First-principles data

Compound & System & Functional & Remark & Result \\
\hline
α-cristobalite SiO2(101) with 4.9 single silanols per nm² & C atom (in C16H42N4Zr; bonded to 2 H, N and C; one of 8 alike) of reacted Zr(NEt2)4 (turned into C16H42N4Zr (with H2 from the slab, on O)), coverage 0.61 per nm² & r2SCAN ΔSCF on r2SCAN+rVV10 geometries & its lab check passed, but had no case like this; other products may be lower & C 1s BE (vs. E_vac of the adsorbate-free surface, one-point calibration to experiment) 291.72 eV \\
bare Si(100), with buckled dimers (p(2×2)) & C atom (bonded to 3 H and N; one of 8 alike) of intact adsorbed Ti(NMe2)4, coverage 0.85 per nm² & HSE06 ΔSCF on r2SCAN+rVV10 geometries & its lab check passed, but had no case like this; partly dissociated, with a bond stretched by over 18% & C 1s BE (vs. E_vac of the adsorbate-free surface, one-point calibration to experiment) 290.73 eV \\
bare RuAl(110) & C atom (bonded to 3 H and C; one of 3 alike) of intact adsorbed tBuNH2, coverage 1.00 per nm² & r2SCAN ΔSCF on r2SCAN+rVV10 geometries & its lab check passed, but had no case like this & C 1s BE (vs. EF, one-point calibration to experiment) 284.74 eV \\
bare amorphous InGaZnO4 substrate & C atom (bonded to 3 H and N; C-N 1.44 Å; one of 7 alike) of intact adsorbed Sn(NMe2)4, adsorbed at a surface density of 0.86 × 10¹⁴ per cm² & PBEsol ΔSCF on r2SCAN+rVV10 geometries & its lab check passed, but had no case like this; one small patch, and a learned potential made the glass & C 1s BE (vs. E_vac of the adsorbate-free surface, one-point calibration to experiment) 291.42 eV \\
clean (0001)-oriented α-Al2O3 surface & C atom (in C3H9Si; bonded to 3 H and Si; one of 3 alike) of the adsorbed product of the step SiMe3(NMe2) → SiMe3* + NMe2*, adsorbed at a surface density of 0.73 × 10¹⁴ per cm² & r2SCAN ΔSCF on r2SCAN+rVV10 geometries & its lab check passed, but had no case like this; the product may have lower forms & C 1s BE (vs. E_vac of the adsorbate-free surface, one-point calibration to experiment) 288.17 eV \\
amorphous HfO2 with a surface OH density of 6.7 nm⁻² & C atom (bonded to 3 H and C; one of 3 alike) of intact adsorbed tBuCOOH, adsorbed at a surface density of 0.84 × 10¹⁴ per cm² & HSE06 ΔSCF on r2SCAN+rVV10 geometries & its lab check passed, but had no case like this; one small patch, and a learned potential made the glass; at best metastable, as a reacted form is lower & C 1s BE (vs. E_vac of the adsorbate-free surface, one-point calibration to experiment) 289.70 eV \\
clean (111) surface of iridium & C atom (bonded to 3 H and Ga; C-Ga 1.95 Å; one of 2 alike) of intact adsorbed GaMe3, adsorbed at a surface density of 0.98 × 10¹⁴ per cm² & r2SCAN ΔSCF on r2SCAN+rVV10 geometries & its lab check passed, but had no case like this; at best metastable, as a reacted form is lower & C 1s BE (vs. EF, one-point calibration to experiment) 283.46 eV \\
Mo(110) slab with a p(2×1) array of O adatoms in threefold-coordinated hollows (½ monolayer) & C atom (in C2H8NSi; bonded to 3 H and N; one of 2 alike) of reacted SiH3(NMe2) (split into C2H8NSi (on Mo and O) and H (on Mo)), adsorbed at a surface density of 0.89 × 10¹⁴ per cm² & RPBE ΔSCF on r2SCAN+rVV10 geometries & its lab check passed, but had no case like this; other products may be lower & C 1s BE (vs. EF, one-point calibration to experiment) 285.80 eV \\
bare Cu(111) & C atom (bonded to 3 F and C) of intact adsorbed CF3COOH, coverage 1.14 per nm² & r2SCAN ΔSCF on r2SCAN+rVV10 geometries & its lab check passed, but had no case like this; a charge-transfer final state, so the main line may lie higher & C 1s BE (vs. EF, one-point calibration to experiment) 292.48 eV \\
bare Al(111) & C atom (bonded to H and 2 C; one of 3 alike) of intact adsorbed pyridine, coverage 0.91 per nm² & r2SCAN ΔSCF on r2SCAN+rVV10 geometries & its lab check passed, but had no case like this; a charge-transfer final state, so the main line may lie higher & C 1s BE (vs. EF, one-point calibration to experiment) 285.11 eV \\
(111)-oriented CoSi2 with a bare surface ending in the atomic planes Si, Co, Si & C atom (bonded to 3 H and C; one of 4 alike) of intact adsorbed Si(OEt)4, adsorbed at a surface density of 0.91 × 10¹⁴ per cm² & PBEsol ΔSCF on r2SCAN+rVV10 geometries & its lab check passed, but had no case like this; the hole is probably overscreened in this small cell & C 1s BE (vs. EF, one-point calibration to experiment) 285.11 eV \\
clean TiN(100) & C atom (bonded to H and 2 C; one of 5 alike) of intact adsorbed PhSH, adsorbed at a surface density of 0.86 × 10¹⁴ per cm² & RPBE ΔSCF on r2SCAN+rVV10 geometries & its lab check passed, but had no case like this & C 1s BE (vs. EF, one-point calibration to experiment) 284.94 eV \\